Computed values

hybrid DFT (HSE06) predicts that a (110)-oriented HfIr2Zn surface (space group Fm-3m, No. 225) (8.8 Å thick) (remark: doubtful: it includes the strain energy of another functional's geometry) has a surface energy per unit area of 2.37 J m-2.

BEEF-vdW gives a (110)-oriented NiFe surface (space group I41/amd, No. 141) (9.9 Å thick) (remark: doubtful: it includes the strain energy of another functional's geometry) a surface energy per unit area of 2.27 J m-2.

hybrid DFT (HSE06) predicts that the (110) surface of ScAgZn2 (space group Fm-3m) (4.5 Å film) (remark: doubtful: it includes the strain energy of another functional's geometry) has a surface energy per unit area of 1.07 J m-2.

hybrid DFT (HSE06) gives the (10-11) surface of Pt4Ag (space group R-3m) (7.2 Å film) (remark: doubtful: it includes the strain energy of another functional's geometry) a surface energy per unit area of 1.76 J m-2.

HSEsol predicts that the (100) surface of Cs2UO4 (space group I4/mmm) (6.6 Å film) (remark: doubtful: it includes the strain energy of another functional's geometry) has a surface energy per unit area of 0.51 J m-2.

DFT (r2SCAN) predicts that a (10-10)-oriented Sc2FeCo3 surface (space group P63/mmc, No. 194) (12.6 Å thick) (remark: doubtful) has a surface energy per unit area of 1.99 J m-2.

r2SCAN+rVV10 predicts that the (010) surface of Pt5NiGe3 (space group Amm2) (11.5 Å film) has a surface energy per unit area of 1.65 J m-2.

DFT-PBEsol gives the (001) surface of ZrNiSi2 (space group Cmcm) (9.6 Å film) a surface energy per unit area of 1.71 J m-2.

MACE-MPA-0 (machine-learned potential) predicts that a (010)-oriented Ga2Ge2O7 surface (space group P21/c, No. 14) (14.6 Å thick) has a surface energy per unit area of 0.79 J m-2.

DFT (LDA) predicts that a (10-10)-oriented FeCo3Ni8 surface (space group P-31m, No. 162) (11.0 Å thick) (remark: doubtful: it includes the strain energy of another functional's geometry) has a surface energy per unit area of 3.49 J m-2.

r2SCAN+D4 predicts that a (100)-oriented InAl2NP2 surface (space group Imm2, No. 44) (3.8 Å thick) has a surface energy per unit area of 0.86 J m-2.

DFT-PBEsol predicts that the (10-10) surface of Ca3ZnAl3Ge2 (space group P-62m) (18.1 Å film) has a surface energy per unit area of 1.00 J m-2.

DFT (r2SCAN) gives a (100)-oriented Au4InSi surface (space group P-1, No. 2) (8.9 Å thick) (remark: doubtful: it includes the strain energy of another functional's geometry) a surface energy per unit area of 0.70 J m-2.

BEEF-vdW predicts that the (10-11) surface of Sc2C (space group R-3m) (14.1 Å film) (remark: doubtful: it includes the strain energy of another functional's geometry) has a surface energy per unit area of 1.51 J m-2.

r2SCAN+D3(BJ)-ATM gives a (001)-oriented V8AlGe2 surface (space group C2/m, No. 12) (16.8 Å thick) (remark: doubtful: it includes the strain energy of another functional's geometry) a surface energy per unit area of 2.88 J m-2.

hybrid DFT (HSE06) predicts that the (110) surface of TiNi2Sn (space group Fm-3m) (6.4 Å film) (remark: doubtful: it includes the strain energy of another functional's geometry) has a surface energy per unit area of 1.77 J m-2.